{"compound": "La3CuSiSe7", "space_group": "P63", "system": "Si on Cu's site, in the growth that favours it most", "method": "r2SCAN+rVV10 with HSE06 band edges", "remark": "further charges may be stable", "defect formation energy ΔHD,q (q = +3, EF = EV) [eV]": -1.40, "defect formation energy ΔHD,q (q = +2, EF = EV) [eV]": -1.02, "defect formation energy ΔHD,q (q = +1, EF = EV) [eV]": -0.05, "defect formation energy ΔHD,q (q = -1, EF = EV) [eV]": 3.95}
{"compound": "Cu₂MgSiTeSe₃", "space_group": "Cm", "system": "Hᵢ center", "method": "r2SCAN with HSE06 band edges", "(+1/−1) transition level above the valence band [eV]": 0.63, "(+1/−1) transition level below the conduction band [eV]": 1.15}
{"compound": "Ba₃Si₆O₉N₄", "space_group": "P3", "method": "r2SCAN", "distance to the convex hull [meV per atom]": 0.0, "cohesive energy of the solid [eV atom⁻¹]": 6.22, "ρ [g/cm3]": 4.18}
{"compound": "orthorhombic yttrium molybdate(100)", "space_group": "Pbcn", "system": "O termination above O and MoO, from the bulk band edges", "method": "r2SCAN", "electron affinity [eV]": 3.99}
{"compound": "CsSb₂F₇(010)", "space_group": "C2/c", "system": "2 F termination above F", "method": "r2SCAN", "isotropic surface stress f (tensile positive) [N/m]": 0.1}
{"compound": "perovskite calcium zirconium sulfide", "system": "N_S center, Wyckoff position 4c at (0.46, 0.25, 0.63)", "method": "r2SCAN with HSE06 band edges", "(+3/−1) transition level above the valence band [eV]": 0.43, "(+3/−1) transition level below the conduction band [eV]": 1.60}
{"compound": "Ba₃Pt₄Al₄(110)", "space_group": "Cmcm", "system": "Ba termination above Pt", "method": "r2SCAN", "isotropic surface stress f (tensile positive) [N/m]": 0.9}
{"compound": "bixbyite scandium sesquioxide", "system": "Cuᵢ migration, +1 charge state", "method": "r2SCAN", "remark": "this method missed its lab check", "migration energy Em for 3D transport [eV]": 0.15}